Computed values

We ran r2SCAN+rVV10 on CuHg2Te3 [Imm2] and found that its E_form is -0.11 eV/atom.
When Ca2Pt2Ga [C2/c] is calculated with r2SCAN+rVV10, the E_form is -1.03 eV/atom.
We ran r²SCAN on interstitial He in Nb4CrSi3 [I4/mcm] and found that its binding energy of a single interstitial He atom is -3.89 eV, its effective volume of one added helium atom is 8.4 Å³ and its change in total cell magnetisation on addition of one helium atom is 0.22 Bohr magnetons.
We ran r²SCAN on the (110) facet of fcc thorium and found that its surface energy per unit area is 1.31 J m⁻².
When SrCaLaNbO6 [Pc] is calculated with HSE06, the calculated direct gap E_g^dir is 5.27 eV.
We ran r2SCAN+rVV10 on the (001) facet of MgHg3S4 [I-42m] and found that its ionization potential is 6.06 eV.
We ran r2SCAN+rVV10 on the (210) facet of Ti3Zn2N [P4_132] and found that its work function is 3.78 eV.
When Na3Ba7Pt2 [Cmmm] is calculated with r²SCAN, the bulk modulus K is 14 GPa.
When Ni incorporated on the Al sublattice (Ni_Al) in Al2HfO5 [Cmcm] is calculated with r2SCAN, against HSE06's band edges, the donor ionization energy ΔE_D from the conduction band edge is 4.84 eV, the acceptor level position above E_v is 2.32 eV and the min(E_T − E_V, E_C − E_T) for the deepest defect level is 2.32 eV.
When TaFe2B2 [P4/mbm] is calculated with r²SCAN, the bulk modulus K is 227 GPa.
We ran PBEsol on CeZrIn6 [P4/mmm] and found that its ρ is 8.26 g/cm^3, its E_hull (compound itself excluded from the hull) is 0 meV/atom and its electronic density of states at the Fermi level N(E_F) is 0.87 per eV per atom.
We ran r2SCAN+rVV10 on the (101) surface of AgCuIn2Te4 [I-4] and found that its surface energy per unit area is 0.46 J m⁻².
We ran r²SCAN on the (0001) facet of NdIr3 [R-3m] and found that its surface energy per unit area is 1.92 J m⁻².
We ran r2SCANh on Ag2Ga2TeS3 [C2] and found that its calculated energy gap is 1.97 eV.
When the (001) surface of Fe3Ni3B2 [P21] is calculated with r²SCAN, the surface energy per unit area is 2.60 J m⁻².
When SrPd3Cu2 [P6/mmm] is calculated with r2SCAN+rVV10, the ρ is 8.60 g/cm^3, the E_hull (compound itself excluded from the hull) is 11 meV/atom, the cohesion energy is 4.30 eV/atom and the electronic density of states at the Fermi level N(E_F) is 0.36 per eV per atom.